DFT results

[r2SCAN+rVV10] MoLiCsO4 (#146): average volume per atom = 19.7 Å³/atom
[r2SCAN] Ir4Y4B7 (#1): average volume per atom = 13.3 Å³/atom